Simulation summary

AlCu2RhSc4 in R-3m
functional: DFT-r2SCAN
average QTAIM atomic volume of Sc: 11.5 Å3
average QTAIM atomic volume of Rh: 28.0 Å3
average QTAIM atomic volume of Cu: 21.3 Å3
average QTAIM atomic volume of Al: 23.8 Å3

Zr2As in Pnma
functional: DFT-r2SCAN
average QTAIM atomic volume of Zr: 17.7 Å3
average QTAIM atomic volume of As: 24.4 Å3

Al3PdLa2 in P63/mmc
functional: DFT-r2SCAN
average QTAIM atomic volume of La: 23.1 Å3
average QTAIM atomic volume of Pd: 26.9 Å3
average QTAIM atomic volume of Al: 18.7 Å3

Ga2Rh3Mg in P-3m1
functional: DFT-r2SCAN
average QTAIM atomic volume of Mg: 4.8 Å3
average QTAIM atomic volume of Rh: 18.1 Å3
average QTAIM atomic volume of Ga: 11.6 Å3

Cu3BiCs2F12 in R-3m
functional: r2SCAN+U
average QTAIM atomic volume of Cs: 37.9 Å3
average QTAIM atomic volume of Bi: 14.9 Å3
average QTAIM atomic volume of Cu: 8.9 Å3
average QTAIM atomic volume of F: 15.4 Å3

C14H19ClO in P21/m
functional: r2SCAN+rVV10
average QTAIM atomic volume of C: 9.3 Å3
average QTAIM atomic volume of H: 6.4 Å3
average QTAIM atomic volume of O: 17.5 Å3
average QTAIM atomic volume of Cl: 30.2 Å3

Zn8Rh4Y in I4/mmm
functional: DFT-r2SCAN
average QTAIM atomic volume of Y: 15.3 Å3
average QTAIM atomic volume of Rh: 18.4 Å3
average QTAIM atomic volume of Zn: 13.7 Å3

GaZn2MgY4 in R-3m
functional: DFT-r2SCAN
average QTAIM atomic volume of Y: 18.7 Å3
average QTAIM atomic volume of Mg: 15.6 Å3
average QTAIM atomic volume of Zn: 33.6 Å3
average QTAIM atomic volume of Ga: 32.8 Å3

Ga3V12Si in Pmmm
functional: DFT-r2SCAN
average QTAIM atomic volume of V: 12.1 Å3
average QTAIM atomic volume of Ga: 17.4 Å3
average QTAIM atomic volume of Si: 17.9 Å3

Na5SrCl7 in Cmcm
functional: DFT-r2SCAN
average QTAIM atomic volume of Na: 9.1 Å3
average QTAIM atomic volume of Sr: 18.9 Å3
average QTAIM atomic volume of Cl: 34.4 Å3

Rh2NiLa6 in P21/c
functional: DFT-r2SCAN
average QTAIM atomic volume of La: 30.1 Å3
average QTAIM atomic volume of Ni: 24.4 Å3
average QTAIM atomic volume of Rh: 32.5 Å3

AgRb5As2 in P63/mmc
functional: r2SCAN+rVV10
average QTAIM atomic volume of Rb: 32.7 Å3
average QTAIM atomic volume of Ag: 33.9 Å3
average QTAIM atomic volume of As: 51.7 Å3

MgAgNaI4 in Imma
functional: r2SCAN+rVV10
average QTAIM atomic volume of Na: 9.5 Å3
average QTAIM atomic volume of Ag: 25.6 Å3
average QTAIM atomic volume of Mg: 6.8 Å3
average QTAIM atomic volume of I: 49.1 Å3

SrNiF6 in R-3m
functional: r2SCAN+U
average QTAIM atomic volume of Sr: 16.1 Å3
average QTAIM atomic volume of Ni: 6.0 Å3
average QTAIM atomic volume of F: 12.4 Å3

CrVC in P21212
functional: DFT-r2SCAN
average QTAIM atomic volume of V: 9.8 Å3
average QTAIM atomic volume of Cr: 10.5 Å3
average QTAIM atomic volume of C: 10.3 Å3

KSi2N3 in Cmc21
functional: DFT-r2SCAN
average QTAIM atomic volume of K: 14.6 Å3
average QTAIM atomic volume of Si: 3.3 Å3
average QTAIM atomic volume of N: 15.3 Å3

Al2Cu2PdCoTi2 in P-4m2
functional: DFT-r2SCAN
average QTAIM atomic volume of Ti: 9.9 Å3
average QTAIM atomic volume of Co: 18.2 Å3
average QTAIM atomic volume of Pd: 22.0 Å3
average QTAIM atomic volume of Cu: 16.1 Å3
average QTAIM atomic volume of Al: 8.3 Å3

InPdRhHf in F-43m
functional: DFT-r2SCAN
average QTAIM atomic volume of Hf: 13.2 Å3
average QTAIM atomic volume of Rh: 20.1 Å3
average QTAIM atomic volume of Pd: 18.9 Å3
average QTAIM atomic volume of In: 16.3 Å3

In2Ni4ZrSc in P-6m2
functional: DFT-r2SCAN
average QTAIM atomic volume of Sc: 10.9 Å3
average QTAIM atomic volume of Zr: 14.3 Å3
average QTAIM atomic volume of Ni: 15.9 Å3
average QTAIM atomic volume of In: 19.0 Å3

LaSb2 in P21/c
functional: r2SCAN+rVV10
average QTAIM atomic volume of La: 23.7 Å3
average QTAIM atomic volume of Sb: 34.4 Å3

Y4SbSe3 in Cmmm
functional: r2SCAN+rVV10
average QTAIM atomic volume of Y: 16.3 Å3
average QTAIM atomic volume of Sb: 39.2 Å3
average QTAIM atomic volume of Se: 32.2 Å3

Ag3Sc5 in P63/mcm
functional: DFT-r2SCAN
average QTAIM atomic volume of Sc: 14.8 Å3
average QTAIM atomic volume of Ag: 32.3 Å3

GaInSr2 in P21/m
functional: DFT-r2SCAN
average QTAIM atomic volume of Sr: 23.4 Å3
average QTAIM atomic volume of In: 45.8 Å3
average QTAIM atomic volume of Ga: 40.9 Å3

SnCoTm in Pnma
functional: DFT-r2SCAN
average QTAIM atomic volume of Tm: 16.4 Å3
average QTAIM atomic volume of Co: 17.4 Å3
average QTAIM atomic volume of Sn: 26.7 Å3